DFT results

tetragonal ordered Zr₂.₅Ti₀.₅Ir (space group #115) by PET-OMat-S (machine-learned potential) (remark: doubtful: the cell and its end members may not have kept one structure) => mixing energy relative to Ti₃Ir and Zr₃Ir in the Pm-3n structure 23.09 meV/atom
orthorhombic ZrTi₂Ir (space group #40) by GGA-PBEsol (remark: doubtful: the cell and its end members may not have kept one structure) => mixing energy relative to Ti₃Ir and Zr₃Ir in the Pm-3n structure 41.22 meV/atom